r2SCAN+rVV10 run on substrate-free Hf₀.₅Zr₀.₅O₂ film 5 cation layers thick, cut parallel to the (101) plane of the tetragonal P42/nmc crystal, 3.6 x 3.6 x 5.2 Å reference cell for hkl, interleaved Hf and Zr planes, top and bottom surfaces each with 1 HF adsorbed per 45 Å² cell (remark: not checked against measurements; the bare film is only metastable; sensitive to the arrangement of H) finished: ionisation energy minus that of the adsorbate-free film (taken from the bulk valence band edge, mean of both sides) = 0.21 eV
one-shot HSE06 on r2SCAN+rVV10 orbitals and geometries run on a free-standing (011) film of 8 cation layers cut from polar orthorhombic (Pca21) HfO2, polar axis c, with 1 HF taken up on each face per 37 Å² cell (remark: not checked against measurements; the bare film is only metastable; it may have no barrier to the lower form; sensitive to the arrangement of H; only metastable) finished: ionisation energy minus that of the adsorbate-free film (taken from the bulk valence band edge, mean of both sides) = 1.77 eV
r2SCAN+rVV10 run on substrate-free ZrO₂ film with a thickness of 4 cation layers, cut parallel to the (100) plane of the polar Pca21 crystal, polar axis ∥ c, double-sided H₂O adsorption at 2 per 26 Å² per face (remark: not checked against measurements; the bare film is only metastable; sensitive to the arrangement of H) finished: ionisation energy minus that of the adsorbate-free film (taken from the bulk valence band edge, mean of both sides) = -1.60 eV
one-shot HSE06 on r2SCAN+rVV10 orbitals and geometries run on free-standing rock-salt (Fm-3m) AlN(110) slab with 10 cation layers, (2×2) surface cell of 46 Å², 2 HF adsorbed per side (remark: not checked against measurements; sensitive to the arrangement of H) finished: ionisation energy minus that of the adsorbate-free film (taken from the bulk valence band edge, mean of both sides) = -0.26 eV